DFT results

rhombohedral Hg4Se3Te (space group #160), +1% biaxial strain parallel to (0001) by OFR2 => energy relative to the unstrained cell 1.427 meV/atom, mean in-plane stress, positive in tension 0.764 GPa
zinc-blende GaN (space group F-43m), -0.8% uniaxial strain along [110] by GFN1-xTB (tight binding) => energy relative to the unstrained cell 0.382 meV/atom, uniaxial stress, positive in tension -1.167 GPa
trigonal HfTi2Te6 (space group #162), +2.4% biaxial strain parallel to (0001) by rev-vdW-DF2 => energy relative to the unstrained cell 8.031 meV/atom, mean in-plane stress, positive in tension 2.037 GPa
orthorhombic Al4CO4 (space group #36), +1.5% strain along the [001] axis, no transverse cell relaxation by MACE-MPA-0 (machine-learned potential) => energy relative to the unstrained cell 1.826 meV/atom, uniaxial stress, positive in tension 3.097 GPa